Calculated properties

La3RhAl3Si2 (P-62m) / DFT (r2SCAN) / nearest neighbours (Rh–Al) 2.73 Å / nearest neighbours (Al–Si) 2.89 Å / nearest neighbours (La–Rh) 2.97 Å
Au₅Y₂F₂₁ (P2/c) / DFT (r2SCAN) / nearest neighbours (Au–F) 1.90 Å / nearest neighbours (Y–F) 2.15 Å
Sc₈Ge₃SiTe₄ (R-3m) / DFT (r2SCAN) / nearest neighbours (Sc–Ge) 2.73 Å / nearest neighbours (Sc–Si) 2.73 Å / nearest neighbours (Sc–Te) 2.99 Å
SrCa7Co6Fe2O24 (Amm2) / r²SCAN+U / nearest neighbours (Co–O) 1.80 Å / nearest neighbours (Fe–O) 1.87 Å / nearest neighbours (Ca–O) 2.30 Å / nearest neighbours (Sr–O) 2.47 Å
GaCuCoHf (F-43m) / DFT (r2SCAN) / nearest neighbours (Co–Ga) 2.64 Å / nearest neighbours (Hf–Co) 2.64 Å / nearest neighbours (Hf–Cu) 2.64 Å
ZrDy₂S₅ (Pnma) / DFT (r2SCAN) / nearest neighbours (Zr–S) 2.52 Å / nearest neighbours (Dy–S) 2.80 Å
Al₂Rh₃Y (P6/mmm) / DFT (r2SCAN) / nearest neighbours (Rh–Al) 2.46 Å / nearest neighbours (Y–Al) 3.23 Å
NaLa6OsI12 (R-3) / r²SCAN+rVV10 / nearest neighbours (La–Os) 2.87 Å / nearest neighbours (Na–I) 3.19 Å / nearest neighbours (La–I) 3.22 Å
NbK₂O₂F₃ (Pnma) / DFT (r2SCAN) / nearest neighbours (Nb–O) 1.77 Å / nearest neighbours (Nb–F) 2.02 Å / nearest neighbours (K–F) 2.65 Å
C₄H₁₀Cl₂N₂NiO₂ (P2₁/c) / r²SCAN+rVV10 / nearest neighbours (H–O) 0.98 Å / nearest neighbours (H–C) 1.09 Å / nearest neighbours (N–C) 1.15 Å / nearest neighbours (N–Ni) 2.03 Å / nearest neighbours (H–Cl) 2.14 Å
C₃H₅N₉ (P-1) / r²SCAN+rVV10 / nearest neighbours (H–N) 1.02 Å / nearest neighbours (C–H) 1.09 Å / nearest neighbours (N–N) 1.28 Å / nearest neighbours (C–N) 1.32 Å
Sn₂CaSr₂ (P4/mbm) / DFT (r2SCAN) / nearest neighbours (Sn–Sn) 2.93 Å / nearest neighbours (Ca–Sn) 3.38 Å / nearest neighbours (Sr–Sn) 3.48 Å